Computed values

When ScMo (Imma) is calculated with DFT (r2SCAN), the V/N is 19.2 Å^3/atom.

When Pd12Sn3Bi (P4/mmm) is calculated with DFT (r2SCAN), the V/N is 16.3 Å^3/atom.

When AgCu2SnSe4 (I-42m) is calculated with DFT (r2SCAN), the V/N is 23.9 Å^3/atom.

We ran DFT (r2SCAN) on La4Ir4Ge3 (C2/c) and found that its V/N is 21.7 Å^3/atom.

We ran r2SCAN+rVV10 on K2PbCeS4 (P2/m) and found that its V/N is 27.4 Å^3/atom.

When Sr2Pd3Bi4 (Fmmm) is calculated with r2SCAN+rVV10, the V/N is 26.6 Å^3/atom.

We ran DFT (r2SCAN) on Ba(OH)Br (P63mc) and found that its V/N is 23.8 Å^3/atom.

We ran DFT (r2SCAN) on Ba3Sr6Pt (R-3m) and found that its V/N is 55.0 Å^3/atom.

We ran r2SCAN+rVV10 on ordered Cs1.5Rb0.5AuAs (Pm) and found that its V/N is 34.6 Å^3/atom.

We ran DFT (r2SCAN) on Ca5Ta4O15 (P-3c1) and found that its V/N is 12.6 Å^3/atom.

When Ir4PdB4 (P-1) is calculated with DFT (r2SCAN), the V/N is 12.8 Å^3/atom.

When La2ScInO (P4/mmm) is calculated with DFT (r2SCAN), the V/N is 23.8 Å^3/atom.

We ran DFT (r2SCAN) on Er5S7 (C2/m) and found that its V/N is 22.1 Å^3/atom.

When TiVAu (P4/nmm) is calculated with DFT (r2SCAN), the V/N is 16.2 Å^3/atom.

We ran r2SCAN+U+rVV10 on KVCl5 (Imm2) and found that its V/N is 32.0 Å^3/atom.

We ran r2SCAN+U on CoCrF5 (Immm) and found that its V/N is 12.7 Å^3/atom.